crystal & symmetry & system & theory & remark & result \\
\hline
monoclinic HfO2 & P21/c & N on O's site, in its lowest form at each charge & r2SCAN & not checked against measurements & relaxation volume ΔV$_{rel}$ of the +2 charge state, Fermi energy at the valence band edge 2.9 Å3; defect relaxation volume in charge state +2 at E$_{F}$ = E$_{CBM}$ 4.7 Å3 \\
CuAu-I ordered InGaAs2 & P-4m2 & interstitial Si, an ordered alloy, in the lowest form on its migration path & HSE06 & a rival form or path lies close; not checked against measurements & relaxation volume ΔV$_{rel}$ of the +2 charge state, Fermi energy at the valence band edge 26.9 Å3; defect relaxation volume in charge state +2 at E$_{F}$ = E$_{CBM}$ 60.1 Å3 \\
alpha-quartz silicon dioxide & P3$_{2}$21, trigonal & complex formed by substitutional nitrogen on the oxygen site and a vacancy on the oxygen sublattice, global-minimum configuration found for each charge state & HSE06 & energies and stresses disagree on it; not checked against measurements & relaxation volume ΔV$_{rel}$ of the -1 charge state, Fermi energy at the valence band edge -3.0 Å3; defect relaxation volume in charge state -1 at E$_{F}$ = E$_{CBM}$ -19.9 Å3 \\
4H-carborundum & P6$_{3}$mc, hexagonal & substitutional palladium on the silicon site, global-minimum configuration found for each charge state & DD-r²SCAN & not checked against measurements & relaxation volume ΔV$_{rel}$ of the -1 charge state, Fermi energy at the valence band edge 7.6 Å3; defect relaxation volume in charge state -1 at E$_{F}$ = E$_{CBM}$ 7.1 Å3; biaxial strain coefficient of the formation energy ((001) plane, tensile strain positive) in charge state -1, Fermi energy at the valence-band maximum -164 meV/%; first derivative of the defect formation energy with respect to tensile strain, [100] uniaxial stress, q = -1, Fermi level pinned at the top of the valence band -65 meV/% \\